Compound; Symmetry; Case; Functional; Remark; Result
monoclinic ZrO2; P21/c; Ta on Zr's site next to interstitial H, charge +1, spin 1/2, about C1 symmetry, nucleus: Zr with 7 O at 2.05 to 2.26 Å, 3.54 Å from the atom with the most spin; DD-PBE0 on HSE06 geometries; "not checked against measurements; this charge is never the stable one"; ⁹¹Zr quadrupole coupling constant C_Q -22.0 MHz
ordered Hf0.5Zr0.5O2; Pc; F atom occupying an O lattice site neighboring a Sr atom occupying a Hf lattice site (FO–SrHf), polar orthorhombic phase, Hf and Zr in alternate (001) planes, charge 0, spin 1/2, on the O site with 2 Hf and 1 Zr at a mean 2.11 Å, about C1 symmetry, nucleus: Zr with 7 O at 2.06 to 2.21 Å, 3.18 Å from the atom with the most spin; r²SCAN on HSE06 geometries; "this charge is never the stable one; the defect's images may have set the spin's place"; "⁹¹Zr quadrupole coupling constant C_Q 19.0 MHz; local spin population from Voronoi analysis -0.007 electrons"